First-principles data

Formula  Case  Theory  Remark  Isotropic hyperfine coupling constant a_iso for ¹¹⁵In [MHz]  Anisotropic ¹¹⁵In hyperfine interaction constant b (A∥ = a + 2b) [MHz]
InP  In antisite on the P site (InP), charge +2, spin 1, about C3v symmetry, nucleus: In with 4 P at 2.54 to 2.57 Å, 6.49 Å from the atom with the most spin, mean of 6 alike  hybrid DFT (HSE06)  the ground state is unsure; the isotropic part lacks core polarization  18.8  3.33